First-principles data

With HISS, we obtain for substitutional C on the O site in ferroelectric orthorhombic hafnium oxide (4-fold Hf-coordinated O site, mean distance 2.18 Å, total magnetic moment 0 μB for q = +6 and 1 μB for q = +5, metastable configuration for q = +5) (remark: it has rearranged away from the named sites; one charge is never the lowest (negative U); an unsure charge correction; a lower structure may be missing; from an extrapolated curve; such barriers missed their lab check, and real ones can be far lower) a classical activation energy for electron capture at charge +6, from the CC diagram of 0.25 eV.
Calculations on the reaction O-AlMeCl* + H2O2 → O-AlCl(OOH)* + CH4 (co-reactant's ligand exchange; following O-H* + AlMe2Cl → O-AlMeCl* + CH4; the grafted Al is bonded to one O and one OH of the surface) on α-cristobalite SiO2(101) with 4.9 single silanols per nm² (1.63 nm² cell) with HSE06-D3(BJ)//r2SCAN+rVV10 with a ωB97M-V cluster correction (remark: r2SCAN+rVV10 missed its lab check on barriers) yield an activation energy Ea measured from the adsorbed state of 1.23 eV, a ΔETS (vs. separated reactants) of 0.42 eV and a reverse barrier from the adsorbed products of 2.07 eV.